Simulation summary

rhombohedral BiFeO₃, +2.25% biaxial strain in the (0001) plane, other dimensions held by PBEsol -> net spin moment 0.00 μB per atom; vs observed: BiFeO3 (perovskite): saturation moment per atom 0.01 μB (in a saturating field, 5 K, weak ferromagnetism of canted antiferromagnet, epitaxial film, SQUID magnetometry)
orthorhombic Cs₂Cu₂Br₃Cl₃ in #42, on the lattice of Cs2Au2Br3Cl3 by PBEsol -> hole effective mass mh* harmonically averaged over directions 0.601 m0
rhombohedral Li₂SbBiO₆ in #146 by r2SCAN+rVV10 -> mean atomic volume 11.6 Å³/atom
ordered Cd₀.₅Zn₀.₅Br₂, atomically thin sheet by GLLB-SC -> calculated direct band gap 5.656 eV
tetragonal NaBaIn₂GaP₄ in #111, -4.5% uniaxial strain along [001], other dimensions held by PET-MAD-S 1.6 (machine-learned potential) -> ΔE vs. the undeformed cell 10.25 meV per atom, applied uniaxial stress (σ > 0 for tension) -2.676 GPa
HfZrTiGeO8 in I-4, -0.75% uniaxial strain along [001] by PBEsol -> a 4.915 Å, unit-cell parameter c 10.35 Å, ρ_calc 6.883 g/cc, avg. NN distance rNN 1.875 Å, shortest Ti–neighbor distance in the first coordination shell 1.857 Å, distance from titanium to the furthest atom in its first coordination sphere 1.857 Å
trigonal PbGe₃ in #156 by PBE+D3(BJ) -> lowest zone-centre optic mode frequency (negative when imaginary) 30.41 1/cm
hexagonal ZrVN₂ in #187 by AM05 -> mean atomic volume 10.0 Å³/atom